## Ti72W18N10 in the amorphous state, static configuration from a melt quench
r2SCAN + Kubo-Greenwood on PBEsol geometries results
remark: this method missed its lab check on glasses; a learned potential made the glass
electrical resistivity in the T → 0 limit: 166 μΩ-cm

## bond scission in adsorbed CH2CHCHC yielding CHCHCHC* + H* on the Si/Ti-terminated (131) plane of the C54 polymorph of TiSi2 (Miller indices for a < b < c)
r2SCAN+rVV10//rev-vdW-DF2 results
remark: the same calculation in rev-vdW-DF2 missed its lab check; the barrier may be far too high, as the path may not begin at the reactant's lowest pose
energy barrier for the surface reaction from the adsorbed initial state: 1.11 eV

## O vacancy with added NH near the interface of amorphous SiO2 on amorphous InGaZnO4, distance from interface 1 into the amorphous InGaZnO4: 2.2 Å
HSE06 results
remark: one site in one model; not checked against measurements
binding energy (positive if bound) relative to a free NH radical, charge +1 before and after: 3.52 eV
binding energy (positive if bound) relative to a free NH radical, charge 0 before and after: 4.67 eV
E_b(NH) (free-radical reference, E_F = E_CBM of a-InGaZnO4, positive if bound): 4.67 eV

## non-crystalline In–Ga–Zn oxide with [In]:[Ga]:[Zn] = 1:2:1, O atom (bonded to 1 In and 2 Ga; 3.09 Å from the defect) at an O vacancy (charge 0; the missing O was bonded to 2 In and 1 Ga; nearest metals Zn at 1.5 Å, Ga at 1.8 Å, In at 2.2 Å, In at 2.4 Å and In at 3.7 Å)
HSE06 on r2SCAN geometries results
remark: such values missed their lab check; a learned potential made the glass
¹⁷O quadrupolar coupling constant C_Q: 6.02 MHz

## gallium(III) nitride (GaN), In_Ga-Fe_Ga complex, charge +1, spin 2, about Cs symmetry, nucleus: In with 4 N at 2.09 to 2.16 Å, part of the defect, 3.2 Å from the atom with the most spin
DD-PBE0 on HSE06 geometries results
remark: the isotropic part lacks core polarization
isotropic hyperfine coupling constant a_iso for ¹¹⁵In: 26.8 MHz
axial hyperfine parameter b for indium-115 (with A∥ = a + 2b): -0.10 MHz

## hafnium dioxide (HfO2) (#29), C_O, O site surrounded by 4 Hf atoms averaging 2.18 Å away, m_tot(q = +6) = 0 μB, m_tot(q = +5) = 1 μB, q = +6 not in its ground-state configuration
r2SCAN results
remark: it has rearranged away from the named sites; one charge is never the lowest (negative U); an unsure charge correction; the carrier changes its orbital on the way; a lower structure may be missing; such barriers missed their lab check, and real ones can be far lower
Marcus-theory energy barrier to hole capture, initial charge +5: 0.09 eV

## Ta2AlC (P63/mmc), Sc migration by the vacancy mechanism, starting from Sc on Al's site and a vacancy of Al, whose lowest pair has Sc moved to Ta's site
r2SCAN results
remark: this method missed its lab check
diffusion activation energy at constant vacancy concentration: 1.13 eV

## Sn substituting for Si near the interface between Si4O5N2 and Si(001), 1.2 Å into the amorphous Si4O5N2 from interface 2, at a site bonded to 1 N + 3 O, Fermi level at the VBM of Si, against grey Sn and Si
r2SCAN results
remark: one site in one model; includes a wider rearrangement of the stack; not checked against measurements
E^f (q = 0): 3.33 eV
E^f (q = -2): 6.47 eV

## alpha-TeO2 (P41212), Mn on Te's site
DD-RSH-CAM results
Mn–O nearest-neighbour bond length for charge +3: 1.84 angstrom
manganese displacement from the lattice site in the +3 charge state: 0.69 angstrom
Mn–O nearest-neighbour bond length for charge +2: 1.80 angstrom
manganese displacement from the lattice site in the +2 charge state: 0.32 angstrom
Mn–O nearest-neighbour bond length for charge +1: 1.74 angstrom
manganese displacement from the lattice site in the +1 charge state: 0.31 angstrom

## Ir(EtCp)(cod) adsorbed on Ir(211) precovered with 7.7 CO per nm², 1.82 nm² cell, cod: 1,5-cyclooctadiene
optB88-vdW//rev-vdW-DF2 results
remark: the same calculation in rev-vdW-DF2 missed its lab check on clean surfaces
E_ads (negative if bound): -2.07 eV

## α-arsenic(III) telluride, Co_As, 4i site, CN = 6 (Te), d_avg = 2.88 Å, each μ equal to that of the pure element
HSE06 results
remark: a hybrid suits this metal reservoir poorly; not checked against measurements
formation energy for E_F in the middle of the band gap: -0.62 eV
q minimizing the formation energy E_f(q) at E_F = E_g/2 above the VBM: -1 e
E_form at the VBM (q = 0): -0.43 eV
E_form at the VBM (q = -1): -0.25 eV

## entrance-channel complex of gas-phase protonolysis, Hf(N(CH3)2)4 + CH3OH → Hf(N(CH3)2)3(CH3O) + HN(CH3)2, singlet state
ωB97X-D3(BJ) results
r_H–N (bond formed during the reaction): 2.57 angstrom
MBO(H–N) for the bond formed during the reaction: 0.00

## bare Si(111), with adatoms and rest atoms (2×2), etch step SOCl2(g) → Cl (on 1 Si) + SOCl (on 1 Si) (SOCl2 breaking its S-Cl bond), 1.54 nm² cell
r2SCAN+rVV10 results
zero-point correction to the adsorption energy before reaction: 0.01 eV
change in zero-point energy from the separated reactants to the product: 0.02 eV

## dissociation of adsorbed CH3OH to adsorbed CH3O and H on Rh(111) with 1.3 preadsorbed acetylacetonate ligands per nm², 1.57 nm² cell, acac: acetylacetonate
harmonic transition-state theory on optB88-vdW//rev-vdW-DF2 results
remark: the same calculation in rev-vdW-DF2 missed its lab check on clean surfaces' barriers; any barrier to entering the layer is left out
common logarithm of the reaction probability per surface collision from the gas phase at 300 °C, layer blocking not included: -2.8

## molybdenum phosphide (MoP) (#187), Ge dissolved, element-rich limits at μ_i = μ_i(pure element) or where a vacancy formation energy reaches zero, other compounds neglected
RPBE on r2SCAN geometries results
remark: the same calculation in r2SCAN missed its lab check; this route is in doubt
Q (V_Mo mechanism, equilibrium, Mo-rich, from the most stable site): 9.30 eV
equilibrium activation energy Q for diffusion via Mo vacancies in the P-rich limit, measured from its lowest-energy site: 5.53 eV

## clean β-Si3N4(0001) surface, O atom (bonded to C; O-C 1.14 Å; one of 3 alike) of intact adsorbed Mo(CO)6, at a coverage of 0.67/nm²
r2SCAN ΔSCF on r2SCAN+rVV10 geometries results
remark: its lab check passed, but had no case like this; the surface is metastable, as it has a lower form; at best metastable, as a reacted form is lower
E_B(O 1s) (adsorbate-free surface E_vac = 0, calibrated to one experimental line): 538.85 eV